[r²SCAN+rVV10] isolated W adatom on Ru(0001) under 1.5% biaxial tensile strain: distance to the nearest Ru atom (at its lowest site) = 2.33 Å, height above the clean surface's outermost atom (at its lowest site) = 1.68 Å, Bader charge (at its lowest site) = 0.51 e, magnitude of its Hirshfeld spin moment (at its lowest site) = 0.00 μB, energy in the hcp hollow less that in the fcc hollow = -0.493 eV